Fe2CoNi in R3m, (11-20) surface, 7.4 Å film | DFT (PBEsol) | magnetic moment: 1.9 μB per atom
LaAu2ZnAl2 in C2/m, no. 12, Au-site Ga, 1 of 8 replaced | HSE06 hybrid DFT | substitution energy: 0.4 eV
La5Ag4Sn in P4/mmm, no. 123 | PET-OMat-S (machine-learned potential) | shear modulus (Hill average): 18.03 GPa | Young's modulus (Hill average): 48.13 GPa | elastic constant C11: 71.71 GPa | elastic constant C12: 32.03 GPa | elastic constant C13: 40.15 GPa | elastic constant C33: 68.30 GPa
VFe2Pt3 in P4/mmm, (110) surface, 7.6 Å film | DFT (PBEsol) (remark: doubtful) | surface energy: 2.7 J/m²
Sc2S2BrI, 2D slab | HISS (remark: doubtful) | electron affinity: 4.0 eV
AgInTe2 in Pna21, no. 33, (010) surface, film thickness 13.6 Å | DFT (PBEsol) | electron affinity: 4.2 eV
ZrAuIn in F-43m | HSE12s | calculated smallest direct gap: 0.795 eV
Zr6Ga2P in P-62m, no. 189 | r2SCAN meta-GGA | volume: 20 Å³ per atom
Hf6PtIn2 in P-62m, neutral In-on-Hf antisite (14-fold site), 27-atom cell | r2SCAN+D3(BJ) | density of states within about 0.4 eV of the Fermi level: 0.740 states/eV per atom
NaBH4 in P42/nmc, no. 137, (110) surface, film thickness 9.0 Å | WC (remark: doubtful: it includes the strain energy of another functional's geometry) | surface energy: 0.1 J/m²
TiPtCu4 in F-43m, Hf substituting for Ti, 1 in 4 | r2SCAN-L | density of states within about 0.4 eV of the Fermi level: 0.485 states/eV per atom
MgZnO2 in Pmma, no. 51, (100) surface, film thickness 19.1 Å | DFT (PBEsol) | electron affinity: 2.8 eV
CaAu2AgAl2 in P-3m1 | rMS-RPBEl | density of states within about 0.2 eV of the Fermi level: 0.349 states/eV per atom
wurtzite-stannite Ag2ZnSiS4, Si-site Ge, 1 of 4 replaced | PET-OMat-S (machine-learned potential) | substitution energy: 0.9 eV
PbSnSTe in P1, no. 1, Te-site Se (next to 2 Pb and 4 Sn), 1 of 8 replaced | SevenNet-0 (machine-learned potential) | substitution energy: -0.3 eV
Ti2Mo2S5Te3 in P3m1, no. 156, neutral Te vacancy (site 3 of 3), simulation box of 36 atoms | r2SCAN+SOC | density of states within about 0.4 eV of the Fermi level: 0.517 states/eV per atom